CdI2-type platinum diselenide, nanosheet, 2L by GGA-PBEsol → ionization potential 4.75 eV
CuSnO₂, nanosheet by GGA-PBEsol → work function 5.17 eV
ordered Sn₀.₂₅Si₀.₇₅O₂ (space group No. 65), Ag-for-Si substitution (Ag_Si) (site 2 of 2), 1/6 substitution by MS2 (remark: doubtful: the moment doesn't fit the electron count, so bands are partly filled on this k-mesh) → net spin moment of the cell 0.500 μB, largest spin moment on one atom 0.172 μB
Si₅C₃Ge₂ (space group No. 8) by MACE-MPA-0 (machine-learned potential) → bulk modulus 130 GPa